DFT results

At the DFT (PBE) level, an atomically thin sheet of NbS2Se2W (ε_biax = -1.6% in plane) (remark: doubtful) shows a work function φ of 5.32 eV.
At the DFT (PBE) level, an atomically thin sheet of NbSe2TaTe2 shows a work function φ of 5.20 eV.